Calculated properties

MACE-MPA-0+D3(BJ) (machine-learned potential) gives GaSbCl3I3 in P3 a lowest optical phonon frequency at Γ (imaginary shown as negative) of 40.36 cm^-1.
DFT (PBEsol) gives TiSiC2 in P3m1 (-1% uniaxial strain along [0001]) a lowest optical phonon frequency at Γ (imaginary shown as negative) of 203.9 cm^-1.
PET-OMAD-S (machine-learned potential) predicts that rhombohedral LaGaO3 in R-3c (+0.75% biaxial strain in the (0001) plane) has a lowest optical phonon frequency at Γ (imaginary shown as negative) of 26.12 cm^-1.
MACE-MPA-0 (machine-learned potential) gives Mg2HfTiO6 in Pmm2 a lowest optical phonon frequency at Γ (imaginary shown as negative) of 40.90 cm^-1.
PET-MAD-S 1.6 (machine-learned potential) gives InYAl2N4 in P3m1 a lowest optical phonon frequency at Γ (imaginary shown as negative) of 60.61 cm^-1.
DFT (PBEsol) gives Ru3Sb in Pm-3m a lowest optical phonon frequency at Γ (imaginary shown as negative) of 76.00 cm^-1.
SevenNet-0 (machine-learned potential) predicts that LaNi3B4O12 in R32 has a lowest optical phonon frequency at Γ (imaginary shown as negative) of 30.28 cm^-1.
DFT (PBE) gives W2IrCu in Pmm2 a lowest optical phonon frequency at Γ (imaginary shown as negative) of 80.95 cm^-1.
MACE-MPA-0 (machine-learned potential) predicts that Ta2WAl9 in Fmmm has a lowest optical phonon frequency at Γ (imaginary shown as negative) of 70.82 cm^-1.
DFT (r2SCAN) predicts that rhodium(III) sulfide in R-3c has a lowest optical phonon frequency at Γ (imaginary shown as negative) of 158.4 cm^-1.
PET-OMAD-S (machine-learned potential) gives a nanosheet of molybdenum diselenide (uniaxially strained in-plane by +1%, normal to a shortest lattice vector) a lowest optical phonon frequency at Γ (imaginary shown as negative) of 161.7 cm^-1.
DFT (PBEsol) gives Li6SbBi in R-3m (+1% biaxial strain parallel to (0001)) a lowest optical phonon frequency at Γ (imaginary shown as negative) of 55.36 cm^-1.
PBE+D3 predicts that sodium arsenide in Fm-3m (-1.5% uniaxial deformation along [110]) has a lowest optical phonon frequency at Γ (imaginary shown as negative) of 94.11 cm^-1.
DFT (PBE) gives SnGe2SiO8 in Pmmm (+1.5% biaxial strain in the (001) plane, other dimensions held) a lowest optical phonon frequency at Γ (imaginary shown as negative) of 105.5 cm^-1.
Measurements on HfO2 (phase not stated) find an electronic permittivity of 4 (refractive index squared) and a refractive index of 1.95 (infrared). DFT (LDA) gives HfO2 in P3121 a lowest optical phonon frequency at Γ (imaginary shown as negative) of 23.08 cm^-1, an average electronic part of the relative permittivity of 2.713, an isotropically averaged refractive index n(λ → ∞) of 1.647 and an optical birefringence (extraordinary minus ordinary) of 0.022.
DFT (PBE) gives Ni2ReSn in Fm-3m a lowest optical phonon frequency at Γ (imaginary shown as negative) of 117.7 cm^-1.